Q: What does rVV10 give for a Se substitutional on S in InSbS (C2/m) (substitution level 1/12)?
A: The substitution energy is 0.27 eV.